First-principles data

r2SCAN run on normal Si-Si bond near the interface between SiO2 and Si0.5Ge0.5(001) strained to the Si lattice constant, 1.6 Å into the Si0.5Ge0.5 from interface 1, total charge 0, reaction: Si-Si + H2 → Si-H + H-Si (remark: one path at one site in one model; the reactants have a lower arrangement; not checked against measurements) finished: barrier for the forward reaction = 1.55 eV, ΔE_rxn = -0.02 eV